According to rev-vdW-DF2, the band of the antisymmetric C-H stretch of CH3 bonded to Si (6 modes per cell) at the reacting site before the step O-SiMe3* + SiCl4 → O-SiCl3* + SiMe3Cl (earlier: SiMe3(NMe2) binds at O-H and loses NMe2 as HNMe2) on α-cristobalite SiO2(101) with a single-silanol density of 4.9 nm⁻² (supercell cross-section 1.6 nm²) has an average interatomic distance in the bonds that stretch of 1.103 Å.

According to rev-vdW-DF2, an ordered monolayer of the amine C18H39N (R-NH2 → RNH2*, R = octadecyl) on clean titanium (0001) surface (surface density 5.39 molecules per nm², 2 in each cell) (remark: this kind of calculation missed its lab check; r2SCAN+rVV10's magnetism here may be an artefact; such tilts were far too large; without spin, though the layer may be magnetic) has an average angle between the molecular tails and the surface normal of 18.5 °.

At the r2SCAN meta-GGA level, an O atom (bonded to 3 Ga; 3.61 Å from the defect) (the higher in shift of 2 such) at interstitial H (charge -1; as a hydroxyl; nearest metals Ga at 2.4 Å, Ga at 2.6 Å, Ga at 3.0 Å, Ga at 3.4 Å and Ga at 3.4 Å) in amorphous Ga2O3 (remark: not checked against measurements; a learned potential made the glass; metals trap two of the electrons; includes a lasting rearrangement of the glass; without the cell's charged background, about 0.2 eV higher per unit of positive charge; with the core hole its sign may differ) shows an O 1s binding energy shift in the initial-state approximation, relative to the O mean in the pristine film of 0.48 eV and an initial-state O 1s core-level binding energy shift relative to the same atom in the defect-free structure of -0.11 eV.

At the binary-encounter-Bethe (BEB) theory on G0W0 levels//ωB97X-D3(BJ) level, gaseous H2O2 (name: hydrogen peroxide) (remark: not checked against measurements) shows a total cross section for ionization by electron impact at 12 eV of 0.0190 Å², a total cross section for ionization by electron impact at 15 eV of 0.289 Å², a total cross section for ionization by electron impact at 20 eV of 0.964 Å², a total cross section for ionization by electron impact at 30 eV of 2.22 Å², a total cross section for ionization by electron impact at 50 eV of 3.53 Å² and a total cross section for ionization by electron impact at 70 eV of 4.01 Å².

At the HSE06 on r2SCAN geometries level, a Ga atom (bonded to 4 O; 1.90 Å from the defect) at an O vacancy with two H 4.2 and 7.2 Å away (charge +2; as one H on metal and a hydroxyl; the missing O was bonded to 3 Ga; the metals nearest to the vacant site are Ga at 1.9 Å, Ga at 2.2 Å, Ga at 2.3 Å, Ga at 3.0 Å and Ga at 3.0 Å) in In-Ga-O in the amorphous phase (In:Ga at. ratio 1:5) (remark: such values missed their lab check; a learned potential made the glass) shows a gallium-71 quadrupolar coupling C_Q of 18.5 MHz.

According to HSE06 hybrid DFT, a substitutional W impurity at the Ga site (W_Ga) in GaN (charge +1, spin 1, about C3v symmetry, nucleus: N with 4 Ga at 1.93 to 1.96 Å, 4.48 Å from the atom with the most spin, mean of 6 alike) has a smallest-magnitude principal value of the ¹⁴N hyperfine tensor of 0.51 MHz, an intermediate-magnitude principal value of the ¹⁴N hyperfine tensor of 0.54 MHz, an A(¹⁴N) principal value (largest in magnitude) of 0.84 MHz and a core-polarization correction to the ¹⁴N Fermi-contact hyperfine coupling of -0.05 MHz.

At the LAK on r2SCAN geometries level, a Ga atom (neighbours O at 1.83, 1.86, 2.00 and 2.19 Å; H at 1.67 Å; nearest metal Ga at 2.96 Å; 1.67 Å from the defect) at an O vacancy holding one H (charge 0; as H on metal; the missing O was bonded to 2 Ga and 1 Zn; nearest metals Zn at 1.7 Å, Ga at 2.1 Å, Ga at 2.1 Å, Ga at 3.4 Å and Zn at 3.4 Å) in Ga-Zn-O in the amorphous phase (Ga:Zn at. ratio 1:2) (remark: not checked against measurements; a learned potential made the glass; it may ionize in a larger cell; the isotropic part lacks core polarization; this form is never the stable one in HSE06) shows an A_iso(⁶⁹Ga) of 366 MHz, a smallest-magnitude principal value of the ⁶⁹Ga hyperfine tensor of 346 MHz, a gallium-69 principal hyperfine parameter A of intermediate magnitude of 347 MHz and a ⁶⁹Ga hyperfine tensor eigenvalue of greatest magnitude of 404 MHz.

According to r2SCAN-D4/SMD//B3LYP-D4, Ge–O bond cleavage in Ge(OH)-OGeOH (a cluster model of GeO) by HCl in aqueous solution (extra explicit H2O: 3, etchant: 1 mol/L, preassociated, mechanism: associative) (remark: this method missed its lab check) has a ΔG‡ at 25 °C (maximum rise in G from the reactants or any prior minimum) of 26.9 kJ mol⁻¹ and a base-10 logarithm of the per-bond Eyring rate in s⁻¹ at 25 °C and a pre-associated etchant concentration of 1 mol L⁻¹ of 8.1.

According to RPBE//rev-vdW-DF2, the reaction Mo(CH2CHCH2)Cp(CO)2* → Mo(CH2CCH2)Cp(CO)2* + H* on Mo(321) precovered with 6.6 CO per nm² (cell cross-section 1.67 nm^2) (remark: an adsorbate's ring lies on the surface, and has nearly left its metal; the barrier may be far too high, as the path may not begin at the reactant's lowest pose) has an activation energy from the adsorbed reactant of 0.84 eV.

According to RPBE on rescaled r2SCAN geometries, a freestanding 0.71 nm thick membrane with (111) surface orientation, made of Au [Fm-3m] (3 atomic layers thick, top surface covered by an ordered fluorine overlayer at 6.8 atoms nm⁻²) has a Fermi-level DOS normalized per conductor atom of 0.300 states/(eV atom).

According to DFT (PBEsol), BeSe [F-43m] (shear plane (111), shear direction [11-2], remaining stresses zero) (remark: the same calculation in r2SCAN missed its lab check; another distortion may set in much earlier) has an ideal shear strength τ_max (first peak of true stress vs. strain) of 8.78 GPa.

According to PBEsol on r2SCAN geometries, Ga diffusion by exchange with a vacancy in NbC [Fm-3m] (substitutional on the C site, paired with V_C) (remark: the same calculation in r2SCAN missed its lab check; the ideal crystal is unstable in this method) has a diffusion activation energy at constant vacancy concentration of 2.84 eV.

According to rev-vdW-DF2, the reaction Al(C2H5)* → Al* + C2H5* on Al-terminated Al3Ti(110) precovered with 10.7 C per nm² (cell cross-section 1.4 nm^2) (remark: this method puts whole depositions too far uphill; the surface itself rearranges; the layer rearranges into a lower form than its reference; the layer has a lower arrangement that the search missed; may include a further rebuilding of the surface) has a reaction energy E_rxn, non-interacting separate adsorbates of -0.16 eV.

At the DD-RSH-CAM level, a substitutional Hf impurity at the Li site (Hf_Li) in ferroelectric TaLiO3 [R3c] (remark: spin-orbit coupling matters here, and is left out; less sure for a partly filled d or f shell) shows a charge-state transition level (+3/+2) under the CBM of 0.56 eV.

At the r2SCAN meta-GGA level, the C-vacancy pair (C_i–Va_Al) in Mo3Al8 [C2/m] (V_Al on Wyckoff 4i with nearest neighbor Al at 2.68 Å, β = 101°) shows a relaxation volume in a 220-site supercell of 0.4 Å^3, a nearest defect atom–Al distance of 1.98 Å and a C–vacancy-centre distance of 1.70 Å.

According to optB88-vdW//rev-vdW-DF2, the reaction Ti(CH3C(CH3)O)* → Ti* + CH3C(CH3)O* on Si/Ti-terminated C54-TiSi2(131) (axes a < b < c) (remark: the same calculation in rev-vdW-DF2 missed its lab check) has an activation energy from the adsorbed reactant of 1.33 eV.

According to B2GP-PLYP-D3(BJ)//ωB97X-D3(BJ), the gas-phase dissociative ionization e⁻ + Ni(OH)(hfac) → Ni(hfac) + OH⁺ + 2 e⁻ (hfac: hexafluoroacetylacetonato) (remark: not checked against measurements) has a thermochemical threshold Eth(0 K) of 15.81 eV.

At the rev-vdW-DF2 level, the reaction Zn(iPr-amd)(C2H5)* → Zn(iPr-amd)* + C2H5* on Cu(111) (iPr-amd: N,N'-diisopropylacetamidinate) (remark: this method missed its lab check) shows an activation energy from the adsorbed reactant of 0.67 eV and an energy of the activated complex relative to the reactant in the gas phase of -0.81 eV.

At the optB88-vdW//rev-vdW-DF2 level, the reaction Al(CH3CH(CH2)CH3)3* → Al(CH3CH(CH2)CH3)2* + CH3CH(CH2)CH3* on Al/Ni-terminated NiAl(110) precovered with 3.0 (EtCp) per nm² (1.64 nm² cell) (remark: the same calculation in rev-vdW-DF2 missed its lab check on clean surfaces' barriers; only an estimate, as no saddle converged; it binds differently on the clean surface) shows an ETS(covered) − ETS(clean), both relative to the gas phase of 2.79 eV.

At the r2SCAN+rVV10 level, the reaction N-H* + NiCp2 → N-Ni(C5H5)* + CpH (first ligand exchange) on β-phase Si3N4(0001) with surface group densities of 6.0 nm⁻² (NH2) and 6.0 nm⁻² (NH) (periodic surface cell, 1.50 nm²) (remark: a second program differs on some of this step's energies) shows a change in the reaction energy on including ZPE, for separated reactants going to separated products of -0.06 eV.

According to ωB97X-D3(BJ), gaseous MoCl(NCMe)⁻ (quintet, rearranged, anion of: (acetonitrile)chloromolybdenum) has a zero-point energy of 1.274 eV, a min. harmonic vib. freq. of 55 cm⁻¹ and a harmonic wavenumber of the highest-frequency mode of 3105 cm⁻¹.

According to LAK on r2SCAN geometries, an In atom (bonded to 6 O; 3.78 Å from the defect) at an O vacancy (charge 0; the missing O was bonded to 1 Ga and 3 Zn; nearest metals Ga at 1.6 Å, Zn at 1.7 Å, Zn at 1.9 Å, Zn at 2.4 Å and Zn at 3.4 Å) in amorphous phase of In-Ga-Zn-O with 2:1:3 cation stoichiometry (remark: such values missed their lab check, which had only other elements; a learned potential made the glass) has a ¹¹⁵In quadrupole coupling C_Q (eQV_zz/h) of -321 MHz.

At the r2SCAN meta-GGA level, the S-S pair (S_Si–S_Si) in Si (minimum-energy configuration at every charge state) shows a trace of the relaxation volume tensor for q = +1, EF at the VBM of -0.1 Å^3, an Ω_rel for q = +1 with EF at the conduction-band minimum of -2.9 Å^3, a dE_f/dε_∥ ((001) biaxial strain, tension positive, charge state +1, EF = E_VBM) of 1 meV/%, a dE_f/dε for uniaxial stress ∥ [110] (ε > 0 in tension, q = +1, EF = E_VBM, min. over orientations) of -46 meV/% and a maximum strain derivative of the defect formation energy over orientations, uniaxial tension along [110], charge state +1, Fermi level at the VBM of 47 meV/%.

According to r2SCAN+rVV10, polar orthorhombic (Pca21) HfO2 with K on 6.25% of the cation sites and compensating vacancies on 4.69% of the O sites (zero stress, one Hf30K2O61 special quasirandom structure (SQS)) (remark: the polar phase is strongly distorted) has a crystal density of 9.946 g/cm^3 and an effective polar vibrational mode frequency of 290 cm⁻¹.